sapphire (alumina), defect pair of O-site N and interstitial H (N_O–H_i), charge +1, spin 1/2, about C1 symmetry, nucleus: Al with 5 O at 1.78 to 1.99 Å and 1 N at 2.22 Å, 2.22 Å from the atom with the most spin by HSE => quadrupole coupling eQVzz/h of ²⁷Al 4.22 MHz, field-gradient asymmetry η 0.50, net spin on the atom (in its Voronoi cell) 0.009 electrons, net s spin on the atom (in its PAW sphere) -0.002 electrons, net p spin on the atom (in its PAW sphere) 0.001 electrons, net d spin on the atom (in its PAW sphere) 0.004 electrons